Compound, Space group, Case, Functional, Remark, Result
GaAlP2, P3m1, "+1.6% uniaxial strain along [0001], other dimensions held", PET-MAD-S 1.6 (machine-learned potential), -, strain energy per atom 2.786 meV atom⁻¹; uniaxial stress σ (positive in tension) 2.736 GPa
rhombohedral CuRh2N2Cl2, R3m, (11-20)-plane biaxial strain: +2.25%, PBEsol, doubtful, maximum first-shell Cl–neighbour separation r_max 2.637 Å
rhombohedral GaAlB2N4, R3m, -, PBEsol, -, electron effective mass m* 0.41 mₑ
orthorhombic Pb3ZrHf2O9 (lead zirconium hafnium oxide), Pmm2, -, r²SCAN, -, crystallographic density Dx 9.329 g cm⁻³; average nearest-neighbor distance 2.135 Å; unit-cell parameter a 4.124 Å; lattice constant b 12.38 Å; unit-cell parameter c 4.233 Å; average nearest-neighbor distance at the 5-coordinate Hf site 2.059 Å
trigonal Zn3HgS4 (zinc mercury sulfide), P3m1, -, r²SCAN, -, crystallographic density Dx 5.178 g cm⁻³; average nearest-neighbor distance 2.355 Å; unit-cell parameter a 3.879 Å; unit-cell parameter c 12.92 Å; average nearest-neighbor distance at the 4-coordinate Zn site 2.354 Å
trigonal TaMoS4 (tantalum molybdenum sulfide), P-3m1, -, optB88-vdW, doubtful, average DOS within approximately ±0.4 eV of the Fermi level 0.323 states/eV per atom
In3Cu5O4, Pm, at 2 GPa, PBEsol, -, average DOS within approximately ±0.4 eV of the Fermi level 0.166 states/eV per atom
BaSrNb2O6, P4/mmm, at 5 GPa, WC, -, average DOS within approximately ±0.2 eV of the Fermi level 0.250 states/eV per atom
perovskite-type Mn4C, -, -, PBE, doubtful, ΔHf -0.1 eV per atom
trigonal TiSiC2, P3m1, "P3m1 ordering, 38% unlike pairs", PBE, -, energy relative to the P3m1 ordering with 25% unlike pairs 17.82 meV atom⁻¹
monoclinic LiFeS2 (lithium iron sulfide), C2/m, -, PBEsol, -, volume 14 Å3/atom
NaAuO, Cmme, -, PBEsol, doubtful, hole conductivity effective mass (directional harmonic mean) 1.480 mₑ
hexagonal Au2Ge (gold germanide), P6_3/mmc, -, PBEsol, -, crystallographic density Dx 14.53 g cm⁻³; average nearest-neighbor distance 2.739 Å; unit-cell parameter a 4.654 Å; unit-cell parameter c 5.688 Å; average nearest-neighbor distance at the 11-coordinate Ge site 2.908 Å
tetragonal Li2Ca2AsSb, P4mm, -, r²SCAN, -, calculated band gap 1.2 eV
TiRu2Al, P4/mmm, "+3% uniaxial strain along [001], other dimensions held", PBEsol, -, calculated band gap 0.0 eV
tetragonal Zn2SeTe, P-4m2, (100)-plane biaxial strain: +1%, PET-MAD-S 1.6 (machine-learned potential), -, volume 26 Å3/atom
α-VSO5, P4/n, ferromagnetic, BLYP, -, maximum spin magnetic moment on a single atom 0.673 μB
MoS2 (molybdenum sulfide), -, two-dimensional crystal, PBEsol, -, hole conductivity effective mass (directional harmonic mean) 0.556 mₑ
tetragonal Sr2HfTiO6 (strontium hafnium titanium oxide), I4/m, using the Sr2HfZrO6 cell parameters, PBEsol, -, average nearest-neighbor distance 2.155 Å; average nearest-neighbor distance at the 6-coordinate Ti site 2.007 Å
rhombohedral MnVO3 (manganese vanadium oxide), R3c, -, r²SCAN, -, ΔHf -2.4 eV per atom
SnGeO4, Cmmm, "+3% uniaxial strain along [001], other dimensions held", mBJ, -, calculated band gap 2.5 eV
cubic Gd-Ru compound GdRu2, Fd-3m, -, LDA, -, unit-cell parameter a 7.414 Å; crystallographic density Dx 11.71 g cm⁻³; average nearest-neighbor distance 2.772 Å; shortest Gd–X distance (X in the first shell) 3.074 Å; maximum first-shell Gd–neighbour separation r_max 3.211 Å
tetragonal TaP (tantalum phosphide), I4_1md, "ε_[100] = -4.5%, uniaxial", PBEsol, -, lowest Γ-point phonon frequency excluding acoustic modes (imaginary reported as negative) 142.3 cm-1
rhombohedral ScGa2Al2N5 (scandium gallium aluminum nitride), R3m, -, PBEsol, -, electron effective mass m* 0.24 mₑ
orthorhombic LaAgSe2 (lanthanum silver selenide), P2_12_12_1, -, PBEsol, -, calculated band gap 1.6 eV
KAgH2O2, Pm, -, PBEsol, -, calculated smallest valence-to-conduction band gap at the same k-point 1.103 eV
tetragonal HfNbC2 (hafnium niobium carbide), P4/mmm, -, LDA, -, average DOS within approximately ±0.2 eV of the Fermi level 0.300 states/eV per atom; average Fermi velocity 7.026 10⁵ m/s
BaCdPF, P4/nmm, +3% biaxial strain in the (001) plane, LDA, -, strain energy per atom 11.05 meV atom⁻¹; mean biaxial stress (tension positive) 2.784 GPa
hexagonal MnSe (manganese selenide), P6_3/mmc, -, SCAN, not the ground state; doubtful: it relaxed to a cell whose proportions differ from the given one's by over 8%, magnetic moment 2.5 μB per atom
monoclinic Ni-Sn-Bi compound Ni3Sn2Bi2, Cm, "ε_[100] = +1%, uniaxial", SevenNet-0 (machine-learned potential), -, volume 20 Å3/atom
orthorhombic InGaSeTe, Fmmm, (001)-plane biaxial strain: +0.75%, r²SCAN, -, volume 29 Å3/atom
tetragonal Zn3SeTe2, I-4m2, -, PBEsol, -, unit-cell parameter a 4.199 Å; unit-cell parameter c 17.69 Å; crystallographic density Dx 5.647 g cm⁻³; average nearest-neighbor distance 2.546 Å; shortest Zn–X distance (X in the first shell) 2.485 Å; maximum first-shell Zn–neighbour separation r_max 2.608 Å